Calculated properties

Within PET-OMAD-S (machine-learned potential), ZrTe2 (space group P21/m, No. 11) is found to have an average volume per atom of 27.6 Å³ per atom.
Cs2KLa3Te6 (space group C2/m, No. 12) (on the lattice of Cs2KAc3Te6) was studied in r²SCAN, where its calculated energy band gap equals 2.16 eV.
HfSnS2Se2 (space group Cm, No. 8) (-1.5% uniaxial strain along [001]) was studied in HSE06+D3(BJ), where its average volume per atom equals 23.0 Å³ per atom.
Within PBEsol, Cs2TeO4 (space group I4/mmm, No. 139) (on the lattice of Rb2TeO4) is found to have a softest optical mode frequency at q = 0 (negative if unstable) of 92.05 cm-1, a mean electronic dielectric constant ε_∞ of 4.435, a zero-frequency electronic refractive index (directional average) of 2.106 and a linear birefringence (e-ray index minus o-ray index) of -0.095.